Computed values

Task: estimate the r2SCAN+rVV10 result for Pna21 MgGeN2(010) on Fd-3m MgAl2O4(111).
Answer: work of separation W_sep 2.31 J/m2, smallest cross-interface atomic separation 1.83 Å and interface dipole 2.67 eV

Task: estimate the r2SCAN+rVV10 with HSE06 band edges result for hexagonal Hf(101̄0)/tetragonal La₂O₂Te(102) (remark: this method failed a lab check: a barrier's change between two metals on one substrate).
Answer: n-SBH 0.74 eV and p-SBH 1.88 eV

Task: estimate the r2SCAN+rVV10 result for antifluorite Li₂O(111) on aragonite-type NdBO₃(011).
Answer: work of separation W_sep 1.31 J/m2, smallest cross-interface atomic separation 1.81 Å and interface dipole -0.65 eV

Q: What does r2SCAN+rVV10 with HSE06 band edges give for hexagonal AuSn(0001)/orthorhombic AlGaN₂(100) [wurtzite (11-20)] (remark: this method failed a lab check: a barrier's change between two metals on one substrate)?
A: The n-SBH is 1.79 eV and the p-SBH is 2.60 eV.

Task: estimate the r²SCAN result for Hf₅Si₃ in contact with Si(111), with Te segregated at the interface.
Answer: interface energy per unit area 1.09 J/m2

Q: What does r2SCAN+rVV10 give for Ir(001) on a HfSiO₄(100) substrate (remark: this method failed a lab check: a work of adhesion's change between two substrates)?
A: The work of separation W_sep is 1.26 J/m2, the min(W_sep, 2γ_metal) is 1.26 J/m2 and the contact angle is 130 degrees.

Task: estimate the r2SCAN+rVV10 result for TiAl(101) on ZnF2(110) (rutile structure).
Answer: equilibrium interface separation deq 1.36 Å

Q: What does r²SCAN give for Rh₃Te₂ in contact with InP(001)?
A: The interface energy per unit area is 0.25 J/m2.

Q: What does r2SCAN+rVV10 give for Pm-3n Nb3Sn(110) on Pnnm PtO2(010)?
A: The smallest cross-interface atomic separation is 1.88 Å and the interface dipole is -3.27 eV.

Q: What does r2SCAN+rVV10 give for orthorhombic ScAlN₂(010) [wurtzite (10-10)] on spinel ZnRh₂O₄(110)?
A: The work of separation W_sep is 2.51 J/m2, the smallest cross-interface atomic separation is 1.52 Å and the interface dipole is -1.60 eV.

Task: estimate the r2SCAN+rVV10 with HSE06 band edges result for C2/c SrGa4O7(100) on P42/mnm MgF2(101).
Answer: band offset VBM(SrGa₄O₇) − VBM(MgF₂) 2.72 eV and band offset CBM(SrGa₄O₇) − CBM(MgF₂) -2.54 eV

Task: estimate the r2SCAN+rVV10 with HSE06 band edges result for P4/nmm PrOCl(001) on I4/mmm Ca2ZnN2(001) (remark: 4f levels left out).
Answer: band offset VBM(PrOCl) − VBM(Ca₂ZnN₂) -5.06 eV and band offset CBM(PrOCl) − CBM(Ca₂ZnN₂) -0.77 eV

Task: estimate the HSE06 with spin–orbit coupling result for In0.125Ga0.875N/GaN on ZnO(10−10).
Answer: band offset CBM(GaN) − CBM(In₀.₁₂₅Ga₀.₈₇₅N) 0.275 eV, computed energy gap of In₀.₁₂₅Ga₀.₈₇₅N 2.746 eV and computed energy gap of GaN 3.047 eV

Task: estimate the r2SCAN+rVV10 result for Na(110) on a TiSi-ended Ti₅Si₃(101̄1) substrate.
Answer: work of separation W_sep 1.23 J/m2, min(W_sep, 2γ_metal) 0.53 J/m2, contact angle 0 degrees and equilibrium interface separation deq 1.79 Å

Task: estimate the a dielectric-dependent hybrid with spin–orbit coupling result for β-Al0.75Ga1.25O3/β-Al0.25Ga1.75O3 on β-Al0.25Ga1.75O3(−201) (remark: this method failed a lab check: barrier for holes).
Answer: band offset VBM(β-Al₀.₇₅Ga₁.₂₅O₃) − VBM(β-Al₀.₂₅Ga₁.₇₅O₃) -0.104 eV

Q: What does HSE give for As substituting for Ge or Si at the Si₀.₅Ge₀.₅/Si(110) heterointerface (1.19×10¹⁴ per cm²) (remark: the alloy is an ordered stand-in)?
A: The interfacial segregation energy (Si bulk reference) is 0.01 eV, the E(solute at interface) − E(solute in bulk Si₀.₅Ge₀.₅) is 0.00 eV and the partition energy in Si₀.₅Ge₀.₅ relative to Si is 0.01 eV.

Task: estimate the r2SCAN with hybrid band edges result for amorphous Al0.9Ta0.1O1.6 on InAs (remark: a learned potential made the glass; this method failed its lab check).
Answer: electron injection barrier 3.912 eV and hole injection barrier 3.007 eV

Task: estimate the r2SCAN+rVV10 with HSE06 band edges result for Ag(111) on a Li₂CO₃(001) substrate.
Answer: n-SBH 3.81 eV

Task: estimate the r2SCAN+rVV10 result for TiN(001) on a diamond-type C(110) substrate.
Answer: equilibrium interface separation deq 2.14 Å

Q: What does r2SCAN+rVV10 with HSE06 band edges give for tetragonal AlInAs₂(100) [zincblende (110)] on orthorhombic BaTiO₃(100)?
A: The band offset VBM(AlInAs₂) − VBM(BaTiO₃) is 3.12 eV and the band offset CBM(AlInAs₂) − CBM(BaTiO₃) is 1.01 eV.

Q: What does a dielectric-dependent hybrid with spin–orbit coupling give for β-Al0.25In0.25Ga1.5O3/β-Ga2O3 on β-Al0.25Ga1.75O3(010) (remark: this method failed a lab check: barrier for holes)?
A: The band offset VBM(β-Al₀.₂₅In₀.₂₅Ga₁.₅O₃) − VBM(β-Ga₂O₃) is 0.058 eV.

Task: estimate the r2SCAN+rVV10 with HSE06 band edges result for α-Cr₂O₃(011̄2) on cubic HfO₂(110).
Answer: band offset VBM(Cr₂O₃) − VBM(HfO₂) 0.31 eV and band offset CBM(Cr₂O₃) − CBM(HfO₂) -0.58 eV

Task: estimate the r2SCAN+rVV10 with HSE06 band edges result for tetragonal SnO(001) on tetragonal InGaP₂(100) [zincblende (110)].
Answer: band offset VBM(SnO) − VBM(InGaP₂) 0.26 eV and band offset CBM(SnO) − CBM(InGaP₂) -1.28 eV

Q: What does r2SCAN+rVV10 with HSE06 band edges give for Sn(100) on a Ta₂O₅(110) substrate?
A: The n-SBH is 1.75 eV.